Calculated properties

RPA on r2SCAN's orbitals run on single interstitial Na atom in a-Al₂O₃, charge +1, mean over cells (remark: not checked against measurements; a learned potential made the glass; a lower path may be missing; from 1 of 4 cells) finished: change from r2SCAN in the barrier to migrate 10 Å from its lowest site = 0.11 eV